Calculated properties

Calculations on the reaction MoO(OH)Br2* → MoOBr2* + OH* on Si-terminated hexagonal MoSi2(10-11) with rev-vdW-DF2 (remark: this method puts whole depositions too far uphill) yield a reaction energy E_rxn, non-interacting separate adsorbates of -0.91 eV. Calculations on Mn_i in monoclinic ZrO2 with r2SCAN (remark: this charge state isn't settled) yield a Bader charge of the Mn atom in charge state +1 of 1.00 e. With r2SCAN+rVV10, we obtain for substitutional defect P_S in an unsupported 1T-HfS2 sheet one monolayer thick (remark: not checked against measurements) a formation energy when neutral (from black P and α-S) of 3.11 eV. Calculations on the transfer of one hydrogen atom from adsorbed MoO2(NH)Br to the Mo/N-terminated β-Mo2N(001) surface to leave adsorbed MoO2NBr with r2SCAN+rVV10//rev-vdW-DF2 (remark: this method puts whole depositions too far uphill; the program warned about an electronic state) yield a reaction energy E_rxn, non-interacting separate adsorbates of 0.32 eV. With PBEsol (partly with r2SCAN force constants) + T-matrix and Boltzmann transport, we obtain for Li_C in C in Fd-3m (net charge +1, 2 unpaired e⁻, Li relaxes away from the ideal site, 1E20 defects/cc, no scattering by free electrons or holes, 300 K, single-mode relaxation time approximation) (remark: the same calculation in r2SCAN missed its lab check on dopants that give free carriers; leaves out scattering by the defect's spin or reorientation; from a small supercell, whose images affect the defect strongly; rough, as a distortion around the defect is nearly unstable) a frequency below which phonons carry 50% of the heat of 5.3 THz and a MFP below which phonons contribute 50% of the lattice thermal conductivity of 1600 nm. Calculations on an F atom (bonded to Si, and to W of the surface; F-Si 1.70 Å, F-surface W 2.22 Å) of intact adsorbed SiF4 on bare W(110) slab (adsorbate coverage of 0.88 per nm²) with PBEsol ΔSCF on r2SCAN+rVV10 geometries (remark: its lab check passed, but had no case like this; partly dissociated, with a bond stretched by over 18%; at best metastable, as a reacted form is lower) yield a F 1s core-level binding energy relative to E_F (calibrated against one experimental peak) of 685.81 eV. Calculations on Co_Al in Al3Nb in I4/mmm (Al site (2b) in the TiAl3-type structure) with RPBE (remark: not checked against measurements) yield a relative formation energy of Co (most stable site = 0) under extreme Al-rich conditions, at which a native defect forms at no energy cost of 2.26 eV, a relative formation energy of Co (most stable site = 0) under extreme Nb-rich conditions, at which a native defect forms at no energy cost of 0.17 eV and a relative formation energy of Co (most stable site = 0) at chemical potentials midway between the two limits of 0.35 eV. Calculations on the m-HfO2(-111)-supported Co_5 cluster (bare support) (lowest-energy non-flat-lying structure) with r2SCAN+rVV10 yield a minimum Co-Co interatomic distance in the cluster of 2.19 angstrom, a closest contact with a surface O atom of 1.93 angstrom, a total Bader charge of the cluster of 0.50 e, a net spin magnetisation of the cluster by Hirshfeld partitioning of 10.8 μ_B and an adhesion energy relative to the free cluster frozen in its supported geometry (positive = bound) of 6.35 eV.